First-principles data

Crystal	Case	Functional	Remark	s contribution to the local spin moment in the PAW sphere [electrons]	p-orbital spin population in the atom's PAW sphere [electrons]	d-projected spin population within the atomic PAW sphere [electrons]
InGaZnO₄ in the amorphous phase	In atom (neighbours O at 2.05, 2.07, 2.13, 2.29 and 2.45 Å; nearest metal Zn at 3.17 Å; 2.66 Å from the defect) at an O vacancy holding two H (charge +1; as two H on metals; the missing O was bonded to 1 Ga and 3 Zn; nearest metals Zn at 1.8 Å, Zn at 1.9 Å, Zn at 2.6 Å, Ga at 3.1 Å and In at 3.4 Å)	r2SCAN meta-GGA	a learned potential made the glass; the structure isn't a minimum in HSE06; this form is never the stable one in HSE06	-0.003	-0.003	-0.001